Calculated properties

InGaZnO4 in P2/m, Si on Ga's site next to a vacancy of Ga, Ga and Zn ordered in rows, charge -1, spin 1/2, about C1 symmetry, nucleus: Zn with 4 O at 1.91 to 2.01 Å, 2.27 Å from the atom with the most spin
functional: PBEsol on HSE06 geometries
remark: this charge is never the stable one; the isotropic part lacks core polarization
isotropic part of the zinc-67 hyperfine coupling: -23.2 MHz
⁶⁷Zn dipolar hyperfine coupling T (A∥ = a_iso + 2T): 6.76 MHz

RuO4 adsorbed on β-Si3N4(0001) with 6.0 F and 6.0 NH per nm², coverage 0.67 per nm², intact
functional: r2SCAN+rVV10
remark: not checked against measurements; the gap nearly closes, so it's sensitive to the cell and method
Ead (negative values indicate attraction to the surface): -0.45 eV

Mo at the Ru/TiN coincidence phase boundary, (0001) plane of Ru against the N-terminated (111) plane of TiN, one solute atom per 1.01 nm², matched at 16:13 surface cells, rotated by 13.9°, TiN strained by 0.3% and 0.3%
functional: RPBE
remark: the same calculation in r2SCAN missed its lab check; an idealized interface, with no sites tried inside the TiN
Rice-Wang ΔW_sep per solute, solute retained on the cleaved Ru surface (< 0 embrittling): 0.58 eV

rutile GeO2 in P42/mnm, vacancy of Ge next to interstitial H, charge -2, spin 1/2, about Cs symmetry, nucleus: O with 2 Ge at 1.78 Å, 2.79 Å from the atom with the most spin, mean of 2 alike
functional: r2SCAN on HSE06 geometries
remark: in a test radical the isotropic part was over 25% off the all-electron value
¹⁷O isotropic hyperfine coupling constant: -9.33 MHz
b(¹⁷O) in A∥ = a + 2b: -5.94 MHz